Calculated properties

1. Sn2Sb2Te5 in R3m, #160, Mg-on-Sb substitution (site 1 of 2), dopant: Mg, 25%: vdW-DF-cx calculated energy gap between occupied and unoccupied states 0.000 eV
2. ordered CdSe0.5Te0.5 in P3m1, #156, neutral Se-on-Te antisite defect, 36-atom simulation cell: PBE calculated energy gap between occupied and unoccupied states 0.199 eV, calculated maximum bandgap in the neighbourhood of the Fermi energy 0.203 eV
3. InGaAl4N6 in Cm, neutral Ga interstitial, 24-atom cell: PBE0+D3(BJ)-ATM calculated energy gap between occupied and unoccupied states 1.728 eV, net magnetic moment of the simulation cell (spin only) 1 μ_B, maximum spin magnetic moment on a single atom 0.150 μ_B
4. ordered ZnSe0.75Te0.25 in P3m1, #156, Cl-on-Se substitution (site 1 of 3), dopant: Cl, 16.7%: r2SCAN (remark: doubtful: the moment doesn't fit the electron count, so bands are partly filled on this k-mesh) calculated energy gap between occupied and unoccupied states 0.000 eV
5. ordered MgZnSi0.5Ge0.5S4 in C2/m, #12: optB88-vdW calculated energy gap between occupied and unoccupied states 0.039 eV
6. ordered Ge0.0625Si0.9375 in P3m1, #156, P-on-Si substitution (site 1 of 15), 1 in every 45 substituted: PBEsol calculated energy gap between occupied and unoccupied states 0.000 eV
7. MoSTe in P3m1, #156, neutral vacancy on the Mo sublattice (site 2 of 4), 36-atom simulation cell: r2SCAN+rVV10 calculated energy gap between occupied and unoccupied states 0.000 eV
8. ordered MoS1.5Te0.5 in P3m1, #156, neutral Mo-on-Te antisite defect, 24-atom simulation cell: rev-vdW-DF2 calculated energy gap between occupied and unoccupied states 0.000 eV
9. 3R-InCuO2, Co-on-In substitution, 1 in every 7 substituted: HSE06 calculated energy gap between occupied and unoccupied states 1.192 eV, net magnetic moment of the simulation cell (spin only) 4 μ_B, maximum spin magnetic moment on a single atom 3.118 μ_B
10. ordered SnS1.25Se0.75 in Pm, #6, Nb-on-Sn substitution (site 1 of 4), dopant: Nb, 25%: PBE+D3(BJ) calculated energy gap between occupied and unoccupied states 0.000 eV
11. Cu2ZnGeSe4 in I-4, B substituting for Zn, 1 in 4: LDA calculated energy gap between occupied and unoccupied states 0.000 eV
12. ordered AlP0.25As0.75 in Cm, #8, neutral vacancy on the As sublattice (site 4 of 4), 32-atom simulation cell: PBE calculated energy gap between occupied and unoccupied states 0.000 eV
13. GaP in R-3m, neutral P-on-Ga antisite, under +0.75% of biaxial strain in the (0001) plane, 28-atom cell: PBE0@PBE calculated energy gap between occupied and unoccupied states 0.916 eV
14. ordered Ga0.75Al0.25P0.5As0.5 in R3m, #160, neutral P self-interstitial, 32-atom simulation cell: PBE (remark: doubtful: the moment doesn't fit the electron count, so bands are partly filled on this k-mesh) calculated energy gap between occupied and unoccupied states 0.000 eV
15. SnSi2 in Cm, #8, In-on-Sn substitution (site 3 of 4), 1 in every 12 substituted: PBE calculated energy gap between occupied and unoccupied states 0.000 eV
16. SnPbTe2 in Cmmm, #65, neutral Pb-on-Sn antisite defect, -1% biaxial strain in the (110) plane (cubic {100}), 32-atom supercell: PBE calculated energy gap between occupied and unoccupied states 0.000 eV
17. hexagonal WSi2 in P6222, Mo substituting for W, 1 in 9: WC calculated energy gap between occupied and unoccupied states 0.000 eV
18. Al7As4Sb3 in R3m, #160, Si-on-Al substitution (site 6 of 7), 1 in every 21 substituted: PBEsol calculated energy gap between occupied and unoccupied states 0.000 eV
19. ordered SnS1.75Se0.25 in Pm, #6, As-on-S substitution (site 7 of 7), 1 in every 14 substituted: PBE+D3(BJ) calculated energy gap between occupied and unoccupied states 0.000 eV
20. ordered Ga0.5Al0.5Bi in P1, #1, P-on-Bi substitution (site 6 of 6), 1 in every 12 substituted: PBE+D3 calculated energy gap between occupied and unoccupied states 0.000 eV
21. ordered Sb2S0.5Te2.5 in P1, #1: revPBE+D3(BJ) calculated energy gap between occupied and unoccupied states 0.126 eV
22. WTiBi2O8 in C2, #5, N-on-O substitution (site 4 of 4), dopant: N, 12.5%: SCAN calculated energy gap between occupied and unoccupied states 1.244 eV
23. Ga3In3As5Sb in P3m1, #156, neutral vacancy on the Ga sublattice (site 2 of 3), 36-atom simulation cell: PBEsol (remark: doubtful: the moment doesn't fit the electron count, so bands are partly filled on this k-mesh) calculated energy gap between occupied and unoccupied states 0.000 eV
24. ordered W0.5Mo0.5S0.5Te1.5 in P3m1, #156, neutral vacancy on the S sublattice, 24-atom simulation cell: HSE06 (remark: doubtful: the step to a band edge, which was taken from another method's bands, may not hold here) calculated energy gap between occupied and unoccupied states 0.000 eV
25. ordered Ge0.5625Si0.4375 in P3m1, #156, Sb-on-Si substitution (site 6 of 7), 1 in every 21 substituted: PBEsol calculated energy gap between occupied and unoccupied states 0.000 eV
26. rhombohedral GeTe, neutral Te self-interstitial, 32-atom simulation cell: PBEsol calculated energy gap between occupied and unoccupied states 0.000 eV
27. ordered Hg0.25Cd0.75S0.75Se0.25 in P3m1, #156, neutral Cd self-interstitial, 32-atom simulation cell: LDA calculated energy gap between occupied and unoccupied states 0.000 eV
28. ordered In0.5Ga0.5Sb in P1, #1, Cd-on-In substitution (site 1 of 3), 1 in every 6 substituted: PBEsol calculated energy gap between occupied and unoccupied states 0.000 eV
29. BiSb3Se3Te3 in Cm, #8: revPBE+D3(BJ) calculated energy gap between occupied and unoccupied states 0.168 eV
30. ZnNaAs in P4/nmm, #129, neutral Zn self-interstitial, 24-atom simulation cell: LDA calculated energy gap between occupied and unoccupied states 0.000 eV
31. ordered Sn0.2Si0.8 in R3m, #160, Co-on-Si substitution (site 8 of 8), 1 in every 32 substituted: PBE calculated energy gap between occupied and unoccupied states 0.000 eV
32. ordered ScAuSn0.5Ge0.5 in P-4m2, #115, Mn-on-Sc substitution (site 2 of 2), 1 in every 8 substituted: HSE06 (remark: doubtful: the moment doesn't fit the electron count, so bands are partly filled on this k-mesh) calculated energy gap between occupied and unoccupied states 0.000 eV, net magnetic moment of the simulation cell (spin only) 4.75 μ_B, maximum spin magnetic moment on a single atom 4.425 μ_B